Simulation summary

Task: estimate the SG4 result for trigonal Nb5V3C3N5 (space group P3m1).
Answer: near-Fermi-level density of states (DOS, window half-width ≈ 0.4 eV) 0.526 states/eV per atom

Task: estimate the PET-OMAD-S (machine-learned potential) result for tetragonal Sr2Pt4Si3 (space group I-4m2).
Answer: lowest Γ-point phonon frequency excluding acoustic modes (imaginary reported as negative) 58.16 cm^-1

Q: What does DFT (LDA) give for hexagonal FePt5 (10-10) (space group P-62m) (12.4-Å-thick slab)?
A: The near-Fermi-level density of states (DOS, window half-width ≈ 0.2 eV) is 1.360 states/eV per atom, the spin polarisation in the vicinity of the Fermi level is -1.72 % and the highest spin moment of any atom is 3.106 μ_B.

Q: What does DFT-r2SCAN give for trigonal Y9In3O2 (space group P-3m1)?
A: The near-Fermi-level density of states (DOS, window half-width ≈ 0.4 eV) is 0.786 states/eV per atom.

Q: What does PET-MAD-S 1.6 (machine-learned potential) give for a Cu_Sn center in trigonal SnZrNb2S8 (space group P3m1) (substitution level 1/4) (remark: doubtful: it includes the strain energy of another functional's geometry)?
A: The substitution energy E_sub is 2.4 eV.

Q: What does HSE12s give for tetragonal TiRhPdGa (space group I-4m2)?
A: The near-Fermi-level density of states (DOS, window half-width ≈ 0.4 eV) is 0.224 states/eV per atom.

Q: What does DFT-r2SCAN give for tetragonal Sc2Ni2In (space group P4/mbm)?
A: The atomic volume is 17 Å³/atom.

Task: estimate the DFT-HSE06 result for tetragonal ScHf2Si2 (100) (space group P4/mbm) (14.0-Å-thick slab).
Answer: work function φ 3.7 eV

Task: estimate the SG4 result for a neutral Ir_i center in orthorhombic HfIrGe (space group Pnma) (pure-element reservoirs, 24-atom supercell) (remark: doubtful: it includes the strain energy of another functional's geometry).
Answer: defect formation energy 4.0 eV

Q: What does DFT-r2SCAN give for a Pb_In center in monoclinic AgZnInSe3 (space group Cm) (substitution level 1/6)?
A: The unit cell dimension a is 13.98 Å, the lattice parameter b is 4.188 Å, the c lattice constant is 6.026 Å, the average bond length at the dopant site (4 nearest neighbors) is 2.805 Å and the relative change in volume per atom is 1.312 %.

Q: What does DFT-PBEsol give for a neutral Vac_Nb center in tetragonal NbAu2Zn3 (space group P4/mmm) (pure-element reservoirs, 24-atom supercell)?
A: The defect formation energy is 2.0 eV.

Task: estimate the DFT-r2SCAN result for a neutral Cu_i center in monoclinic In2MnZr2S6 (space group C2/m) (supercell size: 33 atoms) (remark: not the ground state).
Answer: calculated largest E_g near the Fermi energy 0.535 eV and calculated HOMO-LUMO gap 0.000 eV

Q: What does r2SCAN+D3(BJ)-ATM give for a neutral Vac_Al center (next to 3 Al, 8 Cu and 1 Ga) in triclinic Cu7GaAl4 (space group P-1) (pure-element reservoirs, 24-atom supercell) (remark: doubtful)?
A: The defect formation energy is 1.1 eV.

Q: What does DFT-HSE06 give for a Pb_Sb center in tetragonal Au2In2SnSb (space group P-4m2) (substitution level 1/4)?
A: The near-Fermi-level density of states (DOS, window half-width ≈ 0.4 eV) is 0.366 states/eV per atom.

Task: estimate the SG4 result for a Ge_Sb center (next to 1 Ga and 3 In) in trigonal In2Ga6As5Sb3 (space group P3m1) (substitution level 1/9) (remark: doubtful: it includes the strain energy of another functional's geometry).
Answer: substitution energy E_sub -0.1 eV

Task: estimate the DFT-r2SCAN result for a slab cut parallel to the (100) plane of Au4Ag5In (around 7 Å in thickness, indices relative to the ordered structure's axes, outermost Ag exchanged for Li) (remark: doubtful).
Answer: work function φ 3.6 eV

Q: What does DFT-r2SCAN give for WRu3 (space group I4/mmm)?
A: The unit cell dimension a is 3.828 Å, the c lattice constant is 7.701 Å, the density ρ is 14.33 g/cm^3, the mean distance to the closest neighbouring atom is 2.707 Å and the minimum distance between any two atoms is 2.707 Å.

Task: estimate the DFT (LDA) result for the (11-20) surface of Cd4ZnS5 (space group R3m) (8.1 Å film).
Answer: EA 4.4 eV

Task: estimate the rMS-RPBEl result for Ba2SrWO6 (space group C2/m) (remark: doubtful: it includes the strain energy of another functional's geometry).
Answer: E_form -2.6 eV per atom

Task: estimate the r2SCAN+rVV10 result for rhombohedral NaCrSe2 (11-20) (space group R3m) (9.3-Å-thick slab) (remark: doubtful: it includes the strain energy of another functional's geometry).
Answer: surface energy per unit area 0.9 J/m^2

Task: estimate the DFT-HSE06 result for the (10-10) surface of Sc3Ir2In3 (space group P-62m) (6.4 Å film) (remark: doubtful: it includes the strain energy of another functional's geometry).
Answer: surface energy per unit area 1.6 J/m^2

Q: What does r2SCAN+D3(BJ) give for a 2D slab of monoclinic In2Ga2SSe3 (space group Pm) (2-layer) (remark: doubtful)?
A: The EA is 4.4 eV.

Task: estimate the MS0 result for a Ti_Ta center in tetragonal TaRhAl2 (space group P4/mmm) (substitution level 1/8) (remark: doubtful: it includes the strain energy of another functional's geometry).
Answer: substitution energy E_sub -0.5 eV

Q: What does DFT-r2SCAN give for an Ag_Mo center in cubic perovskite BaMoO3 (substitution level 1/8)?
A: The near-Fermi-level density of states (DOS, window half-width ≈ 0.4 eV) is 0.417 states/eV per atom.

Q: What does HISS give for a slab cut parallel to the (100) plane of ordered Hf0.5Ti0.5C (thickness ≈ 10 Å, indexed as {110} in the underlying cubic cell, Mo substituted for the outermost Ti)?
A: The near-Fermi-level density of states (DOS, window half-width ≈ 0.2 eV) is 0.285 states/eV per atom.

Q: What does r2SCAN+SOC give for trigonal LaZrPd2Sb2 (space group P-3m1)?
A: The calculated VBM–CBM gap is 0.0 eV.

Task: estimate the EV93 result for monoclinic In2F3 (010) (space group C2/m) (6.5-Å-thick slab).
Answer: EA 3.4 eV

Q: What does DFT-HSE06 give for Sn substituting for As in chalcopyrite MgSiAs2 (space group I-42d) (12.5% Sn)?
A: The unit cell dimension a is 5.985 Å, the c lattice constant is 10.88 Å, the average bond length at the dopant site (4 nearest neighbors) is 2.687 Å and the relative change in volume per atom is 3.961 %.

Task: estimate the HISS result for hexagonal SrHOBr (11-20) (space group P63mc) (6.2-Å-thick slab).
Answer: EA 1.5 eV

Q: What does DFT-r2SCAN give for hexagonal Sr3RhN3 (0001) (space group P63/m) (13.1-Å-thick slab)?
A: The mean distance to the closest neighbouring atom is 2.200 Å, the slab thickness d between the centres of the outermost atoms is 10.53 Å and the minimum distance between any two atoms is 1.867 Å.

Q: What does DFT-HSE06 give for orthorhombic MgVO3 (space group Cmcm)?
A: The calculated HOMO-LUMO gap is 4.028 eV and the highest spin moment of any atom is 1.025 μ_B.

Task: estimate the HISS+SOC result for a slab cut parallel to the (010) plane of IrRh2In3 (~13 Å thick ({110} of the parent cubic lattice)).
Answer: near-Fermi-level density of states (DOS, window half-width ≈ 0.2 eV) 0.358 states/eV per atom